Calculated properties

binary-encounter-Bethe (BEB) theory on Hartree-Fock orbitals with an ωB97M-V threshold predicts that gaseous AlMe2(OEt) (name: ethoxodimethylaluminium) (remark: not checked against measurements) has a Maxwellian electron-impact ionization rate coefficient at T_e = 2 eV of 2.7e-16 m³/s, a Maxwellian electron-impact ionization rate coefficient at T_e = 3 eV of 2.5e-15 m³/s, a Maxwellian electron-impact ionization rate coefficient at T_e = 5 eV of 1.8e-14 m³/s and a Maxwellian electron-impact ionization rate coefficient at T_e = 10 eV of 1e-13 m³/s.